{"compound": "Pd₂Ir₇", "space_group": "P-62m", "method": "DFT-r2SCAN", "elastic constant C33 [GPa]": 590.5, "elastic constant C44 [GPa]": 71.39, "Poisson's ratio (Hill average)": 0.396, "longitudinal speed of sound in a polycrystal [km/s]": 4.536, "transverse speed of sound in a polycrystal [km/s]": 1.883, "elastic Debye temperature [K]": 260.2}
{"compound": "Ga₃Se₂S", "space_group": "P3m1", "system": "4 GPa", "method": "HSE06+D3", "change in volume [%]": -10.97}
{"compound": "CrIBr₂", "space_group": "C2", "system": "↑↓↑↓ spin stacking of (001) planes", "method": "DFT-HSE06", "magnetic moment [μB/atom]": 0.00}
{"compound": "Cs5CoSeO2", "space_group": "P4/mmm", "method": "DD-r2SCANH", "largest spin moment on one atom [μB]": 1.959}